Within r2SCAN, orthorhombic AlAg2Cu2Ti in Amm2, no. 38 is found to have a mean distance from Ag to its 14 nearest neighbours of 2.861 Å.

TiCu3AgAl in Amm2 was studied in r2SCAN, where its mean distance from Ag to its 14 nearest neighbours equals 2.796 Å.